| Compound | Symmetry | Case | Method | Remark | Result |
|---|---|---|---|---|---|
| antiparallel heterobilayer of MgBr2 (top) and HfSe2 (bottom) at the halfway point of the slide from AbC AcB to AbC BaC | - | stacking listed bottom to top, anions in uppercase, layers strained to a common in-plane lattice constant | r2SCAN+rVV10 | not checked against measurements | relative stacking energy (AbC AcB set to zero) 14.87 meV per unit cell; vertical separation between the closest atomic planes of neighboring layers 3.367 angstrom; potential step (top vacuum minus bottom vacuum) 92.9 mV |
| trisilylamine adsorbed on hydroxylated wurtzite ZnO(0001), with 5.6 bridging OH per nm² | - | molecular adsorption, coverage 0.92 nm⁻² | rev-vdW-DF2//r2SCAN+rVV10 | not checked against measurements; the slab has an unscreened polarization field; at best metastable, as a reacted form is lower in r2SCAN+rVV10; a bond of the surface opens | ΔE_ads (negative means binding) -1.17 eV |
| amorphous mixed oxide of indium, gallium and zinc in the atomic proportions 2:1:3 | - | In atom (bonded to 6 O; 3.10 Å from the defect) at an O vacancy (charge +2; the missing O was bonded to 1 In and 3 Zn; nearest metals Zn at 1.9 Å, Zn at 2.1 Å, In at 2.5 Å, Zn at 2.6 Å and Zn at 3.1 Å) | LAK on r2SCAN geometries | such values missed their lab check, which had only other elements; a learned potential made the glass | ¹¹⁵In C_Q 140 MHz |
| hydroxylated tetragonal SrTiO3(001) surface with SrO termination in reconstructed form, carrying OH that bridge two Sr and lattice OH, after 6.6 HF per nm² have adsorbed | - | 1.21 nm² slab cell | r2SCAN+rVV10 | a rebuilt layer, which a real surface needn't reach; from a provisional projection | initial-state average ICOHP of the back bonds to O left unbroken, for surface Sr that gains 1 added F neighbors -0.78 eV; mean ICOHP per intact Sr–O back bond in the modified surface, surface Sr carrying 1 added F -0.67 eV |
| pre-reaction complex of the gas-phase protolysis MoO2(OH)Cl + H2O → MoO2(OH)2 + HCl | - | 2S+1 = 1 | PBE0-D3(BJ)//ωB97X-D3(BJ) | not checked against measurements | enthalpy minus the summed enthalpies of the isolated reactants, all at 298 K -31.8 kJ mol⁻¹ |
| low-cristobalite SiO2(101) (single-silanol coverage: 4.9 nm⁻²) | - | band of the Si-O stretch of OH bonded to Si (mixed with the motion of the slab's own bonds; bend of OH bonded to Si; the higher in wavenumber of 2 such; 2 modes per cell) at the reacting site after the step O-MoCl4* + N2H4 → O-MoCl3(NHNH2)* + HCl (earlier: MoCl5 binds at O-H and loses Cl as HCl), 1.6 nm² per periodic cell | r2SCAN+rVV10 | such values missed their lab check in r2SCAN+rVV10; the product may have lower forms | harmonic frequency ω of the band's lowest-frequency mode 982 cm⁻¹; highest harmonic frequency in the band 994 cm⁻¹ |
| amorphous mixed oxide of indium, gallium and zinc in the atomic proportions 1:3:2 | - | Ga atom (bonded to 4 O at 1.85 to 1.92 Å), pristine structure from quench run 8 | LAK on r2SCAN geometries | such values missed their lab check; a learned potential made the glass | ⁷¹Ga C_Q -16.7 MHz |
| RhSi (rhodium silicide) | P213 | B20 structure, shear strain on (001) in the [010] direction, with all other stresses relaxed | r2SCAN meta-GGA | - | normal strain εn across the shear plane at γ = 15.7% 2.4 %; normal strain εn across the shear plane at γ = 17.5% 2.9 %; normal strain εn across the shear plane at γ = 21% 4.3 % |
| bare monoclinic HfO2(-111) | - | reaction InMe2* → InMe* + Me* (further dissociation; following InMe3 → InMe2* + Me*; the grafted In is bonded to two O of the surface), 1.31 nm² cell | transition-state theory on RPBE//r2SCAN+rVV10 | not checked against measurements | log₁₀[k(100 °C)/s⁻¹] for the barrier-crossing step -6.4; log₁₀[k(200 °C)/s⁻¹] for the barrier-crossing step -2.6; log₁₀[k(300 °C)/s⁻¹] for the barrier-crossing step -0.1; log₁₀[k(400 °C)/s⁻¹] for the barrier-crossing step 1.7 |
| the reaction Al(C2H5)3Cl* + Cu* → Al(C2H5)2Cl* + Cu(C2H5)* on Al/Cu-terminated η2-CuAl(001) (axes b < c < a) | - | - | rev-vdW-DF2 | this method puts whole depositions too far uphill | energy of reaction with all species adsorbed separately -0.78 eV |
| dicobalt hexacarbonyl tert-butylacetylene adsorbed on bare Si0.5Ge0.5(100), with buckled dimers (p(2×2)) | - | coverage 0.41 per nm², intact | rev-vdW-DF2//r2SCAN+rVV10 | the same calculation in r2SCAN+rVV10 missed its lab check; partly dissociated, with a bond stretched by over 18%; one random arrangement of the alloy | ΔE_ads (negative means binding) -2.29 eV |
| the aqueous oxidation of the Si-Sb bond of SiH2(OH)-SbH2 (a cluster model of antimony-doped silicon) by H2O2 with HCl | - | 3 further explicit waters, etchant at 1 mol/L, its parts already together, multistep oxidation | ωB97M-V/C-PCM//B3LYP-D4 | this method missed its lab check | complexation free energy at 25 °C (reactant complex minus separated reactants) 22.6 kJ mol⁻¹; first transition-state free energy with respect to infinitely separated reactants (silicon–oxygen bond formation and hydrogen transfer, 25 °C) 68.9 kJ mol⁻¹; ΔG of the adduct intermediate with respect to the separate reactants at 25 °C 51.6 kJ mol⁻¹; ΔGPC relative to isolated reactants (T = 25 °C) -454.0 kJ mol⁻¹ |